Ir interstitial in carbon-doped oxide (SiCOH) with CH3:Si = 2:3 (charge state +1, averaged over the lowest-energy site in each cell) was studied in r2SCAN (remark: this method missed its lab check; the glass is a bond-switching model), where its distance from Ir to its nearest atom equals 1.55 Å.